Calculated properties

We ran r2SCAN+rVV10 on MoO2Br2 adsorbed on a full inhibitor layer of bis(dimethylamino)dimethylsilane (bound by SiMe2(NMe2)2 → SiC4H12N* + C2H6N*; 1.1 per nm²), less one molecule per cell, on bare TiN(100) (1.78 nm² cell) (remark: its electronic state is in doubt) and found that its d_min(Mo_molecule–N_surface) is 2.05 angstrom, its d_min(O_molecule–Ti_surface) is 1.90 angstrom, its vertical distance of the precursor's Mo above the undisturbed layer's highest heavy atom is -1.0 angstrom and its Q_Bader(adsorbate) is -1.66 e.